First-principles data

At the RPBE on rescaled r2SCAN geometries level, C trapped at a vacancy of Zr in ZrSi2 (space group Cmcm) (C next to 3 Si and 1 Zr, including the vacancy's formation, C taken from diamond, removed Zr referred to the pure element) (remark: not checked against measurements) shows a solution energy E_sol excluding zero-point energy of 4.83 eV. At the HSE06 on r2SCAN geometries level, an Ni atom inserted into amorphous Ga₂O₃ (charge +2, Fermi level at mid-gap, mean over cells' lowest sites) (remark: not checked against measurements; a learned potential made the glass) shows a solution energy relative to a free nickel atom of -5.67 eV. According to RPBE on r2SCAN geometries, an Au atom inserted into amorphous Cu₅₀Zr₅₀ (relaxed from the largest voids, mean over sites) (remark: not checked against measurements; a learned potential made the glass) has a solution energy referenced to bulk Au of -0.64 eV. At the PBEsol on rescaled r2SCAN geometries level, O at a vacancy trap on the C sublattice of orthorhombic dimolybdenum carbide (space group Pbcn) (O next to 6 Mo, including the vacancy's formation, O taken from H2O with release of H2, removed C referred to the pure element) (remark: not checked against measurements) shows a solution energy E_sol excluding zero-point energy of 1.88 eV and a solution energy E_sol with r²SCAN ZPE of 1.66 eV. At the r2SCAN+rVV10 on rescaled r2SCAN geometries level, interstitial O in WN (space group Pm-3m) (most stable site, O takes a site of N and pushes that atom out, O next to 4 W, host N displaced off the lattice sites, O taken from H2O with release of H2) (remark: not checked against measurements; the lowest interstitial has a host atom off its site, which may take a high barrier to reach; in the undisturbed crystal it would dissolve less, bind to vacancies much more strongly and perhaps move faster) shows a solution energy E_sol excluding zero-point energy of 0.22 eV and a solution energy E_sol with r²SCAN ZPE of 0.00 eV. At the optB86b-vdW on r2SCAN geometries level, a zirconium atom occupying a vanadium lattice site in trigonal divanadium nitride (space group P3̄1m) (remark: not checked against measurements) shows a Zr impurity formation energy, referenced to bulk Zr and bulk V of 0.53 eV. At the PBE0-D3(BJ) on r2SCAN+rVV10 geometries level, one H2O molecule in CaMgSi₂O₆ glass (at one cell's lowest site, centred 0.99 Å from the nearest atom of the undisturbed glass, closest contact H to O 1.41 Å) (remark: not checked against measurements; a learned potential made the glass; bonds of the glass change; for the intact gas, which may also react with the glass) shows an incorporation energy relative to the isolated gas species (negative if bound) of -1.18 eV. According to PBE0-D3(BJ) on r2SCAN+rVV10 geometries, one Kr atom in amorphous H₁₂Si₁₀₈ (a-Si:H, 10 at.% H) (at one cell's lowest site, centred 2.57 Å from the nearest atom of the undisturbed glass, closest contact Kr to H 2.68 Å) (remark: not checked against measurements; a learned potential made the glass) has an incorporation energy relative to the isolated gas species (negative if bound) of -0.28 eV. According to DD-PBE0 on r2SCAN geometries, an W atom inserted into amorphous Ga₂O₃ (charge +5, Fermi level at mid-gap, mean over cells' lowest sites) (remark: not checked against measurements; a learned potential made the glass; charge or spin leaves the guest in some cells) has a solution energy relative to a free tungsten atom of -11.47 eV. At the r2SCAN level, an osmium atom occupying a nitrogen lattice site in orthorhombic molybdenum mononitride (space group Pnma) (rich limits set by the pure elements or spontaneous vacancies, ignoring other compounds) (remark: not checked against measurements; the perfect host can distort, which makes this less sure) shows a dissolution energy of Os from bulk Os (Mo-rich) of 7.11 eV and a dissolution energy of Os from bulk Os (N-rich) of 8.14 eV. At the optB86b-vdW on r2SCAN geometries level, Os on Nb's site in Nb (space group Im-3m) (remark: not checked against measurements) shows a solution energy of Os relative to bulk Os of -1.13 eV. At the RPBE on r2SCAN geometries level, a bismuth atom occupying a niobium lattice site in cubic niobium monocarbide (space group Fm3̄m) (remark: not checked against measurements; the ideal crystal is unstable in this method) shows a Bi impurity formation energy, referenced to bulk Bi and bulk Nb of 7.31 eV. At the r2SCAN level, F at a vacancy trap on the V sublattice of hexagonal vanadium mononitride (space group P6̄m2) (F next to 2 V and 4 N, including the vacancy's formation, F taken from F2 gas, removed V referred to the pure element) (remark: not checked against measurements) shows a solution energy E_sol excluding zero-point energy of 4.19 eV and a zero-point-corrected energy of solution ΔE_sol of 4.25 eV. According to r2SCAN, a tin interstitial defect in cubic ruthenium monosilicide (space group Pm3̄m) (remark: not checked against measurements; it pushes an atom of Si off its site) has a solution energy of Sn relative to bulk Sn of 8.49 eV. According to PBEsol on r2SCAN geometries, an extra Ag atom in OSG (SiCOH) with a methyl group on every Si (charge +2, Fermi level at mid-gap, mean over cells' lowest sites) (remark: not checked against measurements; the glass is a bond-switching model; charge or spin leaves the guest in some cells) has a solution energy referenced to bulk Ag of 6.31 eV and a solution energy relative to a free silver atom of 3.22 eV. According to optB86b-vdW on r2SCAN geometries, a beryllium atom occupying a nickel lattice site in cubic trinickel silicide (space group Pm3̄m) (remark: not checked against measurements) has a Be impurity formation energy, referenced to bulk Be and bulk Ni of -0.24 eV.